Relaxed structures from a DFT study of an In vacancy near the interface of pseudomorphic In0.5Ga0.5As on InP(001)

They can include metastable forms and reference structures, such as a clean host or a free molecule. Learned potentials proposed many of the starting structures, and made any amorphous part.

A periodic cell (As56Ga24In71P40, charge -2, net moment 1 μB), relaxed in r2SCAN:
191
Lattice="11.8138 0 0 0 11.8138 0 0 0 35.5036" pbc="T T T"
As 10.278 1.572 0.749
As 7.44 4.338 0.749
As 4.372 7.48 0.749
As 10.279 7.48 0.747
As 1.532 10.243 0.749
As 7.439 10.244 0.746
As 4.373 1.572 0.751
As 1.532 4.338 0.75
In -0.001 0.002 2.178
In 5.907 0 2.179
Ga 2.952 2.955 2.219
Ga 8.859 2.955 2.218
In 5.905 5.908 2.178
In 11.811 5.91 2.179
Ga 2.952 8.862 2.218
Ga 8.859 8.862 2.216
As 1.601 1.459 3.676
As 7.508 1.458 3.676
As 4.305 4.45 3.676
As 10.211 4.45 3.676
As 1.601 7.366 3.676
As 7.508 7.366 3.675
As 4.305 10.357 3.676
As 10.211 10.357 3.675
In -0.001 2.955 5.123
In 5.906 2.954 5.123
In -0.001 8.862 5.123
In 5.907 8.861 5.123
Ga 2.953 0.001 5.153
Ga 8.86 0.001 5.152
Ga 2.953 5.908 5.153
Ga 8.859 5.908 5.152
As 4.319 1.479 6.612
As 10.225 1.479 6.612
As 1.588 4.429 6.612
As 7.495 4.429 6.612
As 4.318 7.386 6.612
As 10.225 7.386 6.612
As 1.588 10.336 6.612
As 7.495 10.336 6.612
In 0 0 8.089
In 5.907 0 8.09
Ga 2.953 2.954 8.073
Ga 8.86 2.954 8.073
In 0 5.907 8.089
In 5.907 5.907 8.089
Ga 2.953 8.861 8.073
Ga 8.86 8.861 8.073
As 10.218 4.422 9.55
As 1.596 7.392 9.55
As 7.503 7.392 9.55
As 4.311 10.329 9.55
As 10.218 10.329 9.55
As 1.596 1.485 9.55
As 7.503 1.485 9.55
As 4.311 4.422 9.55
Ga 2.953 0 11.013
Ga 8.861 0 11.013
In 0 2.953 11.033
In 5.907 2.953 11.033
Ga 2.954 5.907 11.013
Ga 8.861 5.907 11.013
In 0 8.86 11.033
In 5.907 8.86 11.033
As 4.319 1.458 12.487
As 10.226 1.458 12.488
As 1.589 4.448 12.487
As 7.496 4.448 12.488
As 4.319 7.365 12.488
As 10.226 7.365 12.488
As 1.589 10.354 12.488
As 7.496 10.354 12.488
Ga 2.954 2.953 13.931
Ga 8.861 2.953 13.933
Ga 2.954 8.86 13.933
Ga 8.861 8.859 13.933
In 5.908 -0.001 13.999
In 0.001 5.906 13.999
In 5.909 5.907 14
In 0 11.812 14
As 1.603 1.511 15.423
As 7.51 1.51 15.424
As 4.306 4.393 15.423
As 10.213 4.394 15.424
As 1.602 7.419 15.425
As 7.51 7.419 15.426
As 4.307 10.3 15.424
As 10.213 10.299 15.426
In 0 2.951 16.945
In 5.909 2.953 16.945
Ga 2.955 5.906 16.864
Ga 8.863 5.907 16.869
In 0.001 8.858 16.95
In 5.908 8.86 16.949
Ga 2.954 11.811 16.864
Ga 8.86 11.812 16.868
As 4.365 1.372 18.349
As 1.544 4.532 18.349
As 10.273 1.371 18.35
As 7.451 4.531 18.351
As 4.364 7.277 18.351
As 10.271 7.279 18.356
As 1.546 10.44 18.352
As 7.451 10.439 18.355
In 2.954 2.952 19.927
In 8.863 2.952 19.932
In 2.955 8.858 19.934
In 8.86 8.86 19.941
In 5.906 0 19.986
In 0.004 5.903 19.985
In 5.913 5.909 19.982
In 11.811 11.807 19.982
P 1.473 1.499 21.415
P 7.379 1.499 21.418
P 4.437 4.404 21.414
P 10.344 4.404 21.416
P 1.467 7.41 21.42
P 7.377 7.401 21.416
P 4.442 10.307 21.421
P 10.35 10.312 21.416
In 11.806 2.945 22.937
In 5.919 2.961 22.939
In 2.961 5.917 22.897
In 8.904 5.951 22.928
In 2.945 11.798 22.899
In 8.834 11.774 22.922
In 11.764 8.818 22.972
In 5.952 8.884 22.966
P 10.338 1.449 24.369
P 4.441 1.451 24.369
P 1.464 4.457 24.368
P 7.385 4.463 24.366
P 4.446 7.369 24.37
P 10.212 7.487 24.439
P 1.455 10.348 24.367
P 7.482 10.257 24.424
In 2.952 2.955 25.845
In 8.859 2.956 25.823
In 11.738 5.98 25.813
In 2.951 8.862 25.822
In 5.97 11.752 25.831
In 5.999 5.998 25.928
In 11.721 11.723 25.928
P 7.571 7.579 27.108
P 10.14 10.15 27.109
P 1.46 1.464 27.285
P 7.399 1.464 27.308
P 4.443 4.446 27.285
P 10.32 4.45 27.303
P 1.453 7.401 27.302
P 4.445 10.32 27.307
In 8.772 6.003 28.675
In 5.998 8.773 28.678
In 11.716 8.949 28.673
In 8.947 11.724 28.68
In 5.914 2.956 28.755
In 11.802 2.958 28.752
In 2.948 5.919 28.752
In 2.952 11.806 28.755
P 4.425 1.484 30.238
P 10.32 1.474 30.224
P 1.478 4.427 30.237
P 7.398 4.441 30.222
P 4.436 7.404 30.222
P 10.326 7.397 30.209
P 1.463 10.32 30.221
P 7.39 10.328 30.209
In 0.001 0.005 31.665
In 2.951 2.956 31.718
In 8.858 2.957 31.698
In 5.901 5.907 31.665
In 11.796 5.925 31.659
In 2.95 8.863 31.697
In 8.858 8.863 31.69
In 5.921 11.8 31.66
P 1.468 1.454 33.193
P 7.376 1.455 33.183
P 4.436 4.456 33.193
P 10.341 4.457 33.184
P 1.468 7.362 33.183
P 7.375 7.363 33.183
P 4.434 10.362 33.183
P 10.341 10.362 33.183
In 5.908 2.952 34.628
In 11.81 2.959 34.628
In 5.905 8.861 34.623
In 11.811 8.864 34.624
In 2.955 -0.001 34.68
In 8.861 0.001 34.675
In 2.948 5.911 34.68
In 8.857 5.91 34.675

A periodic cell (As56Ga24In71P40, charge -2, net moment 1 μB), relaxed in r2SCAN:
191
Lattice="11.8138 0 0 0 11.8138 0 0 0 35.5036" pbc="T T T"
As 4.379 1.562 0.748
As 10.284 1.562 0.747
As 1.537 4.328 0.749
As 7.446 4.327 0.746
As 4.378 7.47 0.747
As 10.285 7.469 0.743
As 1.538 10.233 0.747
As 7.446 10.233 0.746
Ga 2.958 2.945 2.217
Ga 8.864 2.945 2.216
In 0.003 5.9 2.177
In 5.911 5.898 2.176
Ga 2.958 8.852 2.216
Ga 8.865 8.851 2.214
In 0.004 11.805 2.176
In 5.912 11.804 2.177
As 1.604 1.451 3.674
As 7.511 1.451 3.674
As 4.308 4.442 3.674
As 10.214 4.442 3.674
As 1.604 7.358 3.674
As 7.511 7.357 3.673
As 4.308 10.349 3.674
As 10.214 10.349 3.673
In 0.002 2.947 5.122
In 5.909 2.946 5.122
In 0.002 8.854 5.122
In 5.909 8.853 5.121
Ga 2.955 5.901 5.151
Ga 8.862 5.901 5.151
Ga 2.955 11.808 5.151
Ga 8.862 11.807 5.15
As 4.318 1.474 6.611
As 10.225 1.474 6.611
As 1.588 4.424 6.61
As 7.495 4.424 6.61
As 4.319 7.381 6.611
As 10.225 7.381 6.611
As 1.588 10.331 6.61
As 7.495 10.331 6.61
Ga 2.953 2.95 8.071
Ga 8.859 2.95 8.071
In -0.001 5.902 8.088
In 5.906 5.902 8.088
Ga 2.953 8.857 8.071
Ga 8.86 8.856 8.071
In -0.001 11.809 8.088
In 5.906 11.809 8.088
As 1.593 1.482 9.548
As 7.5 1.482 9.548
As 4.308 4.42 9.548
As 10.215 4.42 9.549
As 1.593 7.389 9.548
As 7.5 7.389 9.548
As 4.308 10.327 9.549
As 10.215 10.327 9.549
In 5.904 2.951 11.032
In 11.81 2.951 11.031
Ga 2.95 5.905 11.011
Ga 8.857 5.905 11.011
In 5.904 8.858 11.031
In 11.811 8.858 11.032
Ga 2.95 11.812 11.011
Ga 8.857 11.812 11.011
As 4.313 1.459 12.486
As 10.22 1.458 12.486
As 1.583 4.448 12.485
As 7.49 4.448 12.486
As 4.314 7.366 12.486
As 10.22 7.366 12.486
As 1.583 10.355 12.486
As 7.49 10.355 12.486
Ga 2.947 2.954 13.93
Ga 8.854 2.953 13.931
Ga 2.949 8.861 13.931
Ga 8.854 8.862 13.932
In 5.901 0 13.998
In 11.807 -0.001 13.998
In 5.902 5.908 13.998
In 11.808 5.907 13.997
As 1.594 1.515 15.421
As 7.501 1.513 15.423
As 4.298 4.397 15.423
As 10.204 4.397 15.422
As 1.594 7.422 15.422
As 7.501 7.423 15.424
As 4.299 10.303 15.424
As 10.204 10.303 15.425
Ga 2.944 0.002 16.863
Ga 8.849 0 16.868
In 5.9 2.956 16.944
In 11.805 2.955 16.943
Ga 2.945 5.911 16.863
Ga 8.853 5.91 16.865
In 5.901 8.865 16.949
In 11.806 8.863 16.946
As 4.355 1.376 18.346
As 10.261 1.379 18.349
As 1.534 4.537 18.349
As 7.44 4.54 18.349
As 1.533 10.446 18.349
As 4.351 7.284 18.35
As 10.264 7.281 18.35
As 7.444 10.441 18.357
In 2.945 2.956 19.924
In 8.847 2.957 19.93
In 2.944 8.868 19.932
In 8.857 8.857 19.939
In 5.894 0.005 19.984
In 11.797 0.001 19.981
In 5.9 5.918 19.98
In 11.806 5.909 19.984
P 1.459 1.507 21.411
P 7.369 1.505 21.412
P 4.424 4.412 21.412
P 10.333 4.411 21.42
P 1.456 7.415 21.422
P 7.353 7.421 21.417
P 4.431 10.311 21.416
P 10.324 10.331 21.417
In 11.791 2.942 22.942
In 5.902 2.958 22.929
In 2.959 5.928 22.901
In 8.836 5.928 22.903
In 11.782 8.879 22.948
In 2.944 11.811 22.889
In 8.774 11.76 22.944
In 5.96 8.939 22.986
P 4.439 1.448 24.365
P 10.329 1.433 24.36
P 1.469 4.447 24.365
P 7.372 4.443 24.374
P 4.457 7.374 24.36
P 10.319 7.378 24.369
P 1.47 10.357 24.376
P 7.55 10.185 24.474
In 2.96 2.942 25.842
In 8.865 2.937 25.823
In 2.965 8.851 25.822
In 5.998 11.72 25.769
In 11.786 5.928 25.875
In 5.993 5.993 25.926
In 11.722 11.724 25.927
P 7.592 7.548 27.105
P 10.168 10.124 27.107
P 7.397 1.44 27.29
P 1.47 1.453 27.286
P 4.451 4.432 27.285
P 10.322 4.422 27.32
P 1.477 7.396 27.32
P 4.465 10.317 27.288
In 5.926 2.934 28.744
In 8.777 5.983 28.686
In 6.015 8.771 28.657
In 11.733 8.941 28.686
In 8.946 11.703 28.66
In 2.97 11.79 28.745
In 0.001 2.934 28.761
In 2.968 5.903 28.761
P 10.324 1.446 30.217
P 4.435 1.47 30.234
P 1.488 4.412 30.24
P 7.405 4.417 30.224
P 4.46 7.395 30.215
P 10.337 7.382 30.21
P 1.484 10.309 30.224
P 7.402 10.312 30.204
In 2.963 2.94 31.717
In 8.869 2.935 31.695
In 5.914 5.892 31.663
In 11.806 5.911 31.661
In 2.969 8.847 31.694
In 8.869 8.848 31.688
In 0.012 11.802 31.664
In 5.931 11.785 31.654
P 1.476 1.441 33.191
P 7.384 1.439 33.182
P 4.444 4.444 33.191
P 10.349 4.44 33.181
P 7.385 7.349 33.182
P 1.48 7.35 33.18
P 4.447 10.349 33.182
P 10.35 10.348 33.182
In 0.004 2.945 34.627
In 5.916 2.939 34.625
In 5.915 8.847 34.623
In 0.008 8.85 34.621
In 2.957 5.899 34.679
In 8.866 5.895 34.673
In 2.964 11.8 34.677
In 8.869 11.801 34.674

A periodic cell (As56Ga24In71P40, charge -2, net moment 1 μB), relaxed in r2SCAN:
191
Lattice="11.8138 0 0 0 11.8138 0 0 0 35.5036" pbc="T T T"
As 4.341 1.589 0.715
As 10.25 1.594 0.731
As 1.499 4.361 0.715
As 7.405 4.362 0.736
As 4.342 7.499 0.73
As 10.249 7.497 0.715
As 1.498 10.269 0.736
As 7.4 10.274 0.713
In 5.877 0.025 2.165
In 11.782 0.022 2.183
Ga 2.926 2.974 2.196
Ga 8.833 2.974 2.213
In 5.878 5.932 2.183
In 11.786 5.93 2.161
Ga 2.926 8.88 2.212
Ga 8.832 8.883 2.193
As 1.587 1.473 3.665
As 7.489 1.468 3.665
As 4.283 4.454 3.663
As 10.197 4.46 3.664
As 1.582 7.374 3.663
As 7.494 7.382 3.665
As 4.29 10.367 3.665
As 10.188 10.36 3.664
Ga 2.938 0.007 5.149
Ga 8.851 0.009 5.147
In 5.895 2.968 5.123
In 11.8 2.962 5.126
Ga 2.945 5.916 5.146
Ga 8.846 5.915 5.148
In 5.894 8.87 5.127
In 11.802 8.873 5.122
As 4.317 1.474 6.606
As 10.223 1.472 6.612
As 1.587 4.43 6.609
As 7.493 4.428 6.613
As 4.317 7.38 6.611
As 10.224 7.381 6.607
As 1.585 10.334 6.613
As 7.494 10.337 6.611
In 0.004 -0.001 8.096
In 5.91 0 8.097
Ga 2.958 2.95 8.075
Ga 8.867 2.95 8.076
In 0.004 5.906 8.097
In 5.913 5.908 8.095
Ga 2.962 8.858 8.076
Ga 8.865 8.856 8.076
As 1.611 1.473 9.56
As 7.519 1.471 9.561
As 4.327 4.407 9.558
As 10.233 4.407 9.559
As 1.613 7.379 9.559
As 7.52 7.378 9.562
As 4.326 10.315 9.561
As 10.234 10.312 9.561
In 0.021 2.942 11.045
In 5.926 2.938 11.047
Ga 2.971 5.888 11.026
Ga 8.889 5.893 11.026
In 0.021 8.842 11.049
In 5.929 8.85 11.045
Ga 2.979 11.803 11.026
Ga 8.877 11.793 11.028
As 4.349 1.435 12.515
As 10.255 1.433 12.504
As 1.617 4.419 12.513
As 7.528 4.42 12.505
As 4.349 7.342 12.503
As 10.264 7.333 12.515
As 1.621 10.33 12.505
As 7.525 10.324 12.517
Ga 2.989 2.928 13.955
Ga 8.895 2.923 13.954
In 0.042 5.874 14.035
In 5.945 5.883 14.012
Ga 2.99 8.834 13.951
Ga 8.903 8.826 13.952
In 0.033 11.785 14.014
In 5.942 11.789 14.025
As 4.351 4.364 15.447
As 7.558 7.376 15.45
As 10.261 10.258 15.449
As 1.641 1.473 15.451
As 7.558 1.47 15.462
As 10.256 4.347 15.461
As 1.656 7.385 15.459
As 4.351 10.262 15.457
Ga 3.027 5.88 16.9
Ga 8.911 5.864 16.9
Ga 2.99 11.771 16.89
Ga 8.915 11.759 16.896
In 0.033 2.887 16.986
In 5.957 2.927 16.964
In 0.049 8.818 16.975
In 5.965 8.819 16.971
As 4.422 1.325 18.368
As 10.33 1.272 18.413
As 1.582 4.502 18.354
As 7.514 4.473 18.398
As 4.468 7.226 18.41
As 10.31 7.249 18.39
As 1.605 10.383 18.398
As 7.524 10.371 18.405
In 2.994 2.917 19.9
In 8.92 2.871 19.959
In 0.048 5.862 19.996
In 3.038 8.807 19.956
In 8.921 8.799 20.023
In 5.966 11.761 19.987
In 6.053 5.889 20.059
In 0.025 11.669 20.064
P 1.523 1.439 21.391
P 4.5 4.358 21.389
P 10.362 4.366 21.409
P 1.504 7.401 21.413
P 7.431 1.4 21.483
P 4.538 10.264 21.478
P 7.563 7.301 21.595
P 10.448 10.128 21.598
In 2.98 5.859 22.809
In 0.053 2.924 22.854
In 5.925 2.906 22.918
In 8.946 11.706 22.943
In 3.008 11.798 22.876
In 6.013 8.777 22.976
In 9.154 5.863 23.215
In 0.051 8.582 23.255
P 1.42 4.504 24.296
P 4.375 7.398 24.349
P 4.411 1.484 24.375
P 10.311 1.517 24.354
P 7.339 4.418 24.352
P 1.507 10.398 24.351
P 7.471 10.255 24.594
In 11.436 6.296 25.07
In 2.882 3.026 25.782
In 8.84 3.026 25.848
In 5.92 5.974 25.764
In 2.881 8.877 25.848
P 8.811 8.91 25.831
In 11.746 11.796 25.768
In 5.867 0.036 25.887
P 10.381 4.655 27.069
P 1.26 7.336 27.078
P 7.443 7.663 27.163
P 10.059 10.272 27.168
P 1.375 1.522 27.258
P 7.332 1.552 27.308
P 4.386 4.529 27.259
P 4.351 10.387 27.31
In 11.719 3.11 28.633
In 2.8 5.997 28.642
In 8.886 6.004 28.615
In 11.721 8.833 28.616
In 2.86 0.073 28.744
In 5.833 3.042 28.741
In 8.762 0.041 28.756
In 5.862 8.958 28.754
P 10.289 1.561 30.14
P 7.359 4.55 30.131
P 4.349 7.43 30.142
P 1.351 10.357 30.134
P 4.365 1.542 30.213
P 1.421 4.478 30.187
P 10.277 7.445 30.21
P 7.332 10.382 30.27
In 11.744 0.061 31.623
In 8.804 3.029 31.633
In 5.842 5.968 31.624
In 2.874 8.911 31.634
In 5.836 0.065 31.693
In 2.887 3.012 31.693
In 11.762 5.951 31.656
In 8.817 8.896 31.727
P 1.415 1.487 33.147
P 7.343 1.527 33.144
P 4.394 4.501 33.148
P 10.287 4.485 33.146
P 1.431 7.408 33.147
P 4.355 10.387 33.143
P 7.316 7.391 33.162
P 10.303 10.415 33.162
In 5.863 3 34.614
In 11.763 2.99 34.606
In 5.847 8.904 34.607
In 11.776 8.901 34.613
In 2.899 0.034 34.663
In 8.81 0.052 34.661
In 2.909 5.95 34.66
In 8.812 5.935 34.663

A periodic cell (As56Ga24In71P40, charge -2, net moment 1 μB), relaxed in r2SCAN:
191
Lattice="11.8138 0 0 0 11.8138 0 0 0 35.5036" pbc="T T T"
As 4.364 1.602 0.741
As 10.27 1.614 0.721
As 1.524 4.381 0.734
As 7.428 4.366 0.746
As 4.356 7.51 0.733
As 10.272 7.515 0.732
As 1.504 10.268 0.747
As 7.423 10.277 0.719
In 5.899 0.026 2.169
In 11.79 0.037 2.168
Ga 2.942 2.987 2.205
Ga 8.85 2.975 2.208
In 5.889 5.938 2.169
In 11.801 5.942 2.171
Ga 2.937 8.887 2.209
Ga 8.847 8.895 2.197
As 1.593 1.483 3.661
As 7.502 1.477 3.67
As 4.297 4.473 3.67
As 10.205 4.469 3.664
As 1.592 7.388 3.673
As 7.501 7.391 3.659
As 4.297 10.377 3.664
As 10.198 10.382 3.667
Ga 2.943 0.018 5.141
In 5.897 2.97 5.118
In 11.804 2.971 5.117
Ga 2.943 5.924 5.149
Ga 8.851 5.925 5.139
In 5.897 8.877 5.115
In 11.8 8.882 5.117
Ga 8.849 0.016 5.15
As 4.313 1.487 6.606
As 10.222 1.488 6.609
As 1.582 4.438 6.61
As 7.491 4.44 6.606
As 4.315 7.395 6.609
As 10.219 7.394 6.605
As 1.583 10.348 6.606
As 7.488 10.344 6.61
In 5.9 0.006 8.087
In 11.807 0.005 8.089
Ga 2.948 2.957 8.069
Ga 8.855 2.96 8.069
In 5.901 5.911 8.087
In 11.806 5.914 8.086
Ga 2.947 8.867 8.068
Ga 8.854 8.863 8.069
As 7.503 1.483 9.549
As 4.31 4.418 9.55
As 1.595 7.391 9.549
As 10.216 10.324 9.549
As 1.595 1.482 9.553
As 10.218 4.42 9.552
As 7.502 7.388 9.553
As 4.311 10.326 9.552
In 5.904 2.946 11.032
In 11.812 2.946 11.037
Ga 2.951 5.899 11.012
Ga 8.858 5.898 11.015
In 5.905 8.852 11.037
In 11.81 8.853 11.033
Ga 2.953 11.805 11.014
Ga 8.859 11.806 11.013
As 4.323 1.445 12.495
As 10.23 1.442 12.497
As 1.593 4.433 12.496
As 7.497 4.43 12.495
As 4.321 7.351 12.496
As 10.228 7.351 12.495
As 1.592 10.338 12.493
As 7.501 10.338 12.496
Ga 2.954 2.931 13.94
Ga 8.862 2.931 13.937
Ga 2.954 8.839 13.938
Ga 8.86 8.836 13.941
In 5.907 5.885 14.004
In 11.812 5.884 14.004
In 0.006 11.792 14.005
In 5.907 11.791 14.004
As 1.61 1.482 15.441
As 7.516 1.482 15.434
As 4.312 4.365 15.438
As 10.216 4.363 15.435
As 1.605 7.391 15.435
As 7.511 7.385 15.44
As 4.307 10.274 15.436
As 10.228 10.268 15.434
Ga 2.953 5.874 16.872
Ga 8.86 5.864 16.88
Ga 2.961 11.779 16.884
Ga 8.877 11.78 16.867
In -0.001 2.917 16.953
In 5.913 2.916 16.956
In 0.007 8.822 16.966
In 5.901 8.822 16.952
As 7.471 10.391 18.347
As 4.382 1.33 18.379
As 10.278 1.335 18.374
As 1.546 4.493 18.365
As 7.469 4.471 18.381
As 4.354 7.245 18.371
As 10.28 7.226 18.374
As 1.555 10.4 18.381
In 2.952 2.908 19.935
In 8.866 8.81 19.932
In 8.867 2.885 19.982
In 5.902 5.849 19.968
In 11.805 5.834 20.005
In 2.944 8.81 19.971
In 0.007 11.772 20.001
In 5.95 11.761 19.979
P 1.479 1.461 21.442
P 4.444 4.351 21.428
P 7.383 7.337 21.412
P 4.496 10.255 21.419
P 10.338 10.262 21.433
P 7.413 1.394 21.49
P 10.362 4.328 21.485
P 1.423 7.36 21.455
In 5.916 2.884 22.936
In 2.928 5.845 22.882
In 8.847 5.844 22.91
In 5.926 8.774 22.947
In 3.004 11.768 22.868
In 11.804 2.832 23.033
In 11.772 8.827 22.994
In 8.91 11.715 23.007
P 1.54 10.303 24.305
P 4.462 1.407 24.396
P 7.42 4.332 24.391
P 1.449 4.429 24.394
P 4.412 7.308 24.361
P 10.419 1.276 24.531
P 10.142 7.426 24.474
P 7.48 10.114 24.503
In 2.974 2.95 25.846
In 5.942 5.871 25.805
In 2.916 8.8 25.833
P 8.836 8.804 25.819
In 8.902 2.835 25.89
In 11.805 5.973 25.877
In 5.984 11.759 25.89
In 0.029 11.431 26.09
P 7.483 7.502 27.092
P 1.474 1.482 27.269
P 10.335 4.431 27.293
P 4.457 4.455 27.315
P 4.393 10.338 27.284
P 7.516 1.317 27.408
P 1.3 7.565 27.365
In 11.374 9.603 28.392
In 5.981 2.929 28.745
In 2.867 5.996 28.699
In 8.936 6.032 28.72
In 5.944 8.917 28.708
In 2.945 0.059 28.779
In 0.009 2.945 28.762
In 9.093 11.476 28.837
P 10.397 7.617 30.073
P 4.432 1.546 30.241
P 10.304 1.52 30.242
P 1.46 4.479 30.215
P 7.409 4.52 30.166
P 4.423 7.428 30.161
P 1.395 10.391 30.155
P 7.309 10.343 30.308
In 5.888 5.951 31.639
In 11.761 6.034 31.571
In 2.897 8.917 31.614
In 5.854 0.042 31.716
In 0.012 0.074 31.675
In 2.937 3.02 31.706
In 8.862 3.033 31.683
In 8.847 8.852 31.685
P 10.34 4.551 33.147
P 1.455 7.41 33.135
P 1.469 1.52 33.198
P 7.374 1.515 33.163
P 4.433 4.504 33.174
P 7.355 7.383 33.18
P 4.362 10.385 33.176
P 10.328 10.398 33.153
In 5.897 2.991 34.622
In 11.791 3.03 34.603
In 5.874 8.899 34.601
In 11.798 8.902 34.596
In 2.921 0.037 34.692
In 8.853 0.037 34.651
In 8.841 5.942 34.678
In 2.928 5.959 34.65

A periodic cell (As56Ga24In71P40, charge -2, net moment 1 μB), relaxed in r2SCAN:
191
Lattice="11.8138 0 0 0 11.8138 0 0 0 35.5036" pbc="T T T"
As 4.376 1.517 0.734
As 10.285 1.534 0.746
As 1.535 4.298 0.742
As 7.443 4.286 0.721
As 4.396 7.445 0.746
As 10.29 7.435 0.718
As 1.544 10.204 0.734
As 7.44 10.198 0.733
Ga 2.963 2.916 2.204
Ga 8.866 2.926 2.209
In 0.004 5.877 2.17
In 5.926 5.866 2.169
Ga 2.965 8.828 2.21
Ga 8.872 8.822 2.196
In 0.013 11.778 2.171
In 5.916 11.774 2.172
As 1.607 1.431 3.668
As 7.51 1.432 3.666
As 4.31 4.419 3.663
As 10.214 4.424 3.669
As 1.604 7.339 3.666
As 7.52 7.335 3.665
As 4.309 10.327 3.672
As 10.215 10.324 3.661
In 0.006 2.933 5.118
In 5.913 2.933 5.118
Ga 2.961 5.885 5.141
Ga 8.868 5.888 5.15
In 0.006 8.84 5.117
In 5.917 8.835 5.116
Ga 2.96 11.794 5.149
Ga 8.868 11.792 5.139
As 4.32 1.465 6.611
As 10.225 1.462 6.605
As 1.589 4.417 6.607
As 7.495 4.415 6.609
As 4.32 7.368 6.606
As 10.228 7.373 6.611
As 1.587 10.322 6.609
As 7.497 10.323 6.605
Ga 2.957 2.95 8.07
Ga 8.866 2.948 8.067
In 0.006 5.901 8.088
In 5.911 5.901 8.088
Ga 2.96 8.854 8.067
Ga 8.865 8.857 8.07
In 0.005 11.809 8.087
In 5.913 11.807 8.087
As 1.594 1.488 9.551
As 7.501 1.488 9.552
As 4.309 4.425 9.554
As 10.215 4.423 9.551
As 1.594 7.395 9.551
As 7.501 7.395 9.55
As 4.31 10.33 9.55
As 10.217 10.332 9.553
Ga 2.959 0.012 11.012
Ga 8.864 0.013 11.015
In 0.005 2.965 11.033
In 5.91 2.964 11.036
Ga 2.955 5.919 11.014
Ga 8.865 5.92 11.012
In 0.004 8.871 11.035
In 5.912 8.872 11.033
As 4.314 1.478 12.497
As 10.224 1.48 12.495
As 1.585 4.466 12.496
As 7.491 4.469 12.496
As 4.315 7.387 12.494
As 10.221 7.387 12.497
As 1.587 10.374 12.495
As 7.494 10.373 12.495
Ga 2.956 2.982 13.94
Ga 8.861 2.983 13.936
Ga 2.956 8.888 13.937
Ga 8.865 8.891 13.941
In 0.003 0.027 14.004
In 5.911 0.027 14.002
In 0.001 5.935 14.002
In 5.903 5.934 14.004
As 1.597 1.546 15.439
As 7.505 1.548 15.434
As 4.298 4.431 15.443
As 10.206 4.432 15.436
As 1.6 7.451 15.435
As 7.494 7.457 15.436
As 4.304 10.335 15.436
As 10.211 10.341 15.442
Ga 2.958 0.041 16.872
Ga 8.866 0.053 16.877
Ga 8.847 5.948 16.868
Ga 2.951 5.952 16.882
In 5.912 2.998 16.951
In 11.812 2.999 16.955
In 0.011 8.907 16.95
In 5.904 8.906 16.966
As 10.253 7.337 18.345
As 4.365 1.422 18.366
As 10.255 1.445 18.383
As 1.529 4.585 18.378
As 7.445 4.577 18.376
As 4.354 7.329 18.383
As 1.557 10.482 18.372
As 7.444 10.504 18.371
In 2.957 3.006 19.933
In 8.858 8.918 19.927
In 0.011 0.066 19.965
In 5.919 0.08 20.003
In 8.858 3.027 19.983
In 5.899 5.952 19.999
In 11.773 5.966 19.977
In 2.967 8.918 19.972
P 1.466 1.562 21.43
P 4.428 4.45 21.445
P 1.411 7.472 21.42
P 7.384 7.463 21.426
P 10.342 10.39 21.407
P 7.361 1.583 21.487
P 10.31 4.52 21.491
P 4.488 10.368 21.457
In 2.981 0.068 22.883
In 8.883 0.067 22.907
In 11.806 3.029 22.935
In 2.901 5.957 22.868
In 11.796 8.957 22.943
In 5.918 3.078 23.034
In 8.806 6.009 23.001
In 5.949 8.89 22.988
P 4.366 7.42 24.304
P 4.463 1.476 24.399
P 10.301 1.58 24.391
P 1.439 4.508 24.399
P 1.496 10.418 24.361
P 7.301 4.637 24.53
P 10.231 7.619 24.496
P 7.588 10.288 24.47
In 11.778 0.04 25.804
In 2.933 2.961 25.849
In 2.991 8.924 25.831
P 8.876 8.918 25.812
In 8.817 3.077 25.887
In 11.732 5.972 25.899
In 5.923 11.746 25.889
In 5.877 6.296 26.091
P 10.232 10.22 27.085
P 1.448 1.454 27.314
P 7.388 1.479 27.294
P 4.432 4.428 27.269
P 1.514 7.388 27.285
P 10.2 4.594 27.408
P 4.606 10.155 27.367
In 6.344 8.112 28.399
In 11.735 2.979 28.745
In 11.772 8.805 28.71
In 3.036 11.725 28.699
In 8.784 11.689 28.722
In 5.894 2.96 28.763
In 2.959 5.846 28.78
In 8.619 6.242 28.845
P 7.322 10.102 30.07
P 4.444 1.425 30.214
P 10.311 1.385 30.167
P 1.471 4.36 30.24
P 7.413 4.381 30.244
P 4.507 7.327 30.157
P 1.48 10.292 30.161
P 10.409 7.375 30.307
In 3.006 8.802 31.615
In 5.955 11.683 31.571
In 0.016 11.768 31.642
In 2.965 2.883 31.706
In 8.857 2.869 31.686
In 5.891 5.829 31.677
In 0.049 5.862 31.717
In 8.869 8.865 31.686
P 7.376 1.351 33.146
P 4.447 10.307 33.135
P 1.47 1.4 33.176
P 4.433 4.383 33.197
P 10.343 4.387 33.164
P 1.541 7.333 33.175
P 7.389 7.319 33.153
P 10.362 10.334 33.179
In 0.004 2.91 34.623
In 5.923 2.871 34.604
In 0.027 8.816 34.602
In 5.916 8.812 34.596
In 2.98 5.864 34.693
In 8.862 5.863 34.651
In 2.973 11.756 34.651
In 8.873 11.771 34.679
